DFT results

Ni6Co2Cr (Fmmm) by r²SCAN → chromium 3d density of states at the Fermi energy per eV per chromium atom 0.68, cobalt 3d density of states at the Fermi energy per eV per cobalt atom 0.92, nickel 3d density of states at the Fermi energy per eV per nickel atom 0.66
Pd2MgY3 (P4/mmm) by r²SCAN → yttrium 4d density of states at the Fermi energy per eV per yttrium atom 0.85, palladium 4d density of states at the Fermi energy per eV per palladium atom 0.23